scandium aluminum indium silicide Sc4AlInSi4 (space group P4/m)
functional: r2SCAN
density of states N(E) averaged over approximately EF ± 0.2 eV: 0.333 states/eV per atom

Mn7NiN2 (space group P4/mmm), on the lattice of Mn7PdN2
functional: BEEF-vdW
remark: doubtful
density of states N(E) averaged over approximately EF ± 0.2 eV: 0.875 states/eV per atom
spin polarisation in the vicinity of the Fermi level: -22.80 %
maximum local spin moment: 3.130 μ_B

titanium vanadium carbide Ti2V2C3 (space group R-3m)
functional: HSE06
density of states N(E) averaged over approximately EF ± 0.2 eV: 0.561 states/eV per atom

tungsten tin sulfide WSnS4 (space group Cm)
functional: optB88-vdW
density of states N(E) averaged over approximately EF ± 0.2 eV: 0.322 states/eV per atom

intermetallic VIrCoSn (space group F-43m), constrained to the MnIrCoSn lattice
functional: SOGGA
density of states N(E) averaged over approximately EF ± 0.2 eV: 0.975 states/eV per atom
average vF: 1.595 10⁵ m/s
spin polarisation in the vicinity of the Fermi level: 35.32 %
maximum local spin moment: 1.369 μ_B

VCu3 (space group P63/mmc)
functional: HISS
remark: not the ground state
density of states N(E) averaged over approximately EF ± 0.2 eV: 0.254 states/eV per atom
spin polarisation in the vicinity of the Fermi level: -15.75 %
shear modulus (VRH average): 45.73 GPa
VRH-averaged elastic modulus E: 120.4 GPa
elastic constant C11: 183.1 GPa
elastic constant C12: 98.86 GPa

intermetallic Fe2Pt3Co2 (space group C2/m)
functional: optPBE-vdW
density of states N(E) averaged over approximately EF ± 0.2 eV: 1.026 states/eV per atom
spin polarisation in the vicinity of the Fermi level: -53.71 %
maximum local spin moment: 2.725 μ_B

Sn2ZrS3Te3 (space group P3m1)
functional: r2SCAN
density of states N(E) averaged over approximately EF ± 0.2 eV: 0.200 states/eV per atom

intermetallic Zr4Pt2NiPd (space group Pm), (001)-plane biaxial strain: +1.6%
functional: r2SCAN+rVV10
density of states N(E) averaged over approximately EF ± 0.2 eV: 0.706 states/eV per atom

intermetallic MnFe2Co2 (space group Fmm2)
functional: AM05
density of states N(E) averaged over approximately EF ± 0.2 eV: 1.359 states/eV per atom
spin polarisation in the vicinity of the Fermi level: -7.95 %
maximum local spin moment: 2.522 μ_B

Ti2AlN MAX phase
functional: AM05+SOC
density of states N(E) averaged over approximately EF ± 0.2 eV: 0.463 states/eV per atom

zirconium tin selenide ZrSnSe4 (space group P2/m)
functional: rev-vdW-DF2
density of states N(E) averaged over approximately EF ± 0.2 eV: 0.292 states/eV per atom

TiHfN2 (space group R-3m), at 2 GPa
functional: r2SCAN
density of states N(E) averaged over approximately EF ± 0.2 eV: 0.386 states/eV per atom
average vF: 6.522 10⁵ m/s

CoCuAl (space group I4mm), +1.5% uniaxial strain along [100]
functional: OFR2
density of states N(E) averaged over approximately EF ± 0.2 eV: 0.459 states/eV per atom
average vF: 4.065 10⁵ m/s

intermetallic ZnSnBi2 (space group I-42d)
functional: r2SCAN
density of states N(E) averaged over approximately EF ± 0.2 eV: 0.056 states/eV per atom

Sr2CoGe (space group R3m), on the lattice of Sr2IrGe
functional: HSE06
density of states N(E) averaged over approximately EF ± 0.2 eV: 0.669 states/eV per atom

intermetallic Co6IrPt (space group P4/mmm)
functional: TM
density of states N(E) averaged over approximately EF ± 0.2 eV: 1.156 states/eV per atom
spin polarisation in the vicinity of the Fermi level: -63.64 %
maximum local spin moment: 1.907 μ_B

Ca2Pt2Al (space group Immm), -1.5% uniaxial strain along [001]
functional: PBEsol
density of states N(E) averaged over approximately EF ± 0.2 eV: 0.424 states/eV per atom
energy difference ΔE with respect to the unstrained lattice: 1.378 meV atom⁻¹
longitudinal stress in uniaxial tension (+) or compression (−): -1.336 GPa

intermetallic Ti4MnAu3 (space group P4/mmm)
functional: MS0
density of states N(E) averaged over approximately EF ± 0.2 eV: 0.652 states/eV per atom
spin polarisation in the vicinity of the Fermi level: -0.27 %
maximum local spin moment: 0.714 μ_B

NbMo2S3Se3 (space group P3m1), +1% strain applied along the [1-100] axis
functional: rev-vdW-DF2
density of states N(E) averaged over approximately EF ± 0.2 eV: 0.317 states/eV per atom
energy difference ΔE with respect to the unstrained lattice: 0.940 meV atom⁻¹
longitudinal stress in uniaxial tension (+) or compression (−): 1.630 GPa

intermetallic Sr2Au4AgSn3 (space group P-4m2), (001)-plane biaxial strain: +2%
functional: PBEsol
density of states N(E) averaged over approximately EF ± 0.2 eV: 0.352 states/eV per atom
energy difference ΔE with respect to the unstrained lattice: 3.631 meV atom⁻¹
avg. in-plane stress (+ = tension): 1.206 GPa

intermetallic Ir8Ga (space group I4/mmm)
functional: GAM
density of states N(E) averaged over approximately EF ± 0.2 eV: 1.242 states/eV per atom

intermetallic MoCu2 (space group I4/mmm)
functional: LDA
density of states N(E) averaged over approximately EF ± 0.2 eV: 0.640 states/eV per atom
average vF: 5.286 10⁵ m/s

CrGa2 (space group P6/mmm)
functional: PBEsol
density of states N(E) averaged over approximately EF ± 0.2 eV: 0.576 states/eV per atom
average vF: 3.823 10⁵ m/s
spin polarisation in the vicinity of the Fermi level: 34.58 %
elastic constant C11: 111.6 GPa
elastic constant C12: 119.6 GPa
elastic constant C13: 45.23 GPa